Simulation summary

diamond cubic Si, substitutional Mo, -1 charge state with 1 unpaired e⁻ by DFT-HSE06 (remark: from a small supercell, whose images affect the defect strongly; the force constants are rough) => on-site IFC of Mo (softest axis) 14.6 eV/Å², on-site IFC of Mo (intermediate axis) 16.7 eV/Å², largest eigenvalue of the on-site force-constant matrix of Mo 16.7 eV/Å²